First-principles data

1. AuBa₂Ni (space group No. 38): r2SCAN meta-GGA resistivity × MFP, worst axis 35.1 ×10⁻¹⁶ Ω m²
2. AgPdZn₁₄ (space group No. 123): r2SCAN meta-GGA resistivity × MFP, worst axis 10.8 ×10⁻¹⁶ Ω m²
3. AlY₂Zn₃ (space group No. 69): r2SCAN meta-GGA resistivity × MFP, worst axis 17.9 ×10⁻¹⁶ Ω m²
4. FeGa₂Sc₆ (space group No. 189): r2SCAN meta-GGA resistivity × MFP, worst axis 72.7 ×10⁻¹⁶ Ω m², spin polarization P of the electric current -13 %
5. Nb₃PdTa₄ (space group No. 123): r2SCAN meta-GGA resistivity × MFP, worst axis 14.1 ×10⁻¹⁶ Ω m²
6. AgAlPd₄ (space group No. 123): r2SCAN meta-GGA resistivity × MFP, worst axis 12.8 ×10⁻¹⁶ Ω m²
7. Br₉Cu₂K₃Pd (space group No. 164): r2SCAN+U+rVV10 resistivity × MFP, worst axis 58.1 ×10⁻¹⁶ Ω m²
8. Ti4C2SbAs (space group P-6m2): r2SCAN meta-GGA resistivity × MFP, worst axis 26.2 ×10⁻¹⁶ Ω m²
9. Ge₃LaV (space group No. 194): r2SCAN meta-GGA resistivity × MFP, worst axis 310 ×10⁻¹⁶ Ω m²
10. Cu15AuZn4 (space group P4/mmm): r2SCAN meta-GGA resistivity × MFP, worst axis 9.76 ×10⁻¹⁶ Ω m²
11. AlO₆PbTe (space group No. 163): r2SCAN meta-GGA resistivity × MFP, worst axis 33.9 ×10⁻¹⁶ Ω m²
12. In₄Y₅ (space group No. 193): r2SCAN meta-GGA resistivity × MFP, worst axis 58.3 ×10⁻¹⁶ Ω m², spin polarization P of the electric current 3 %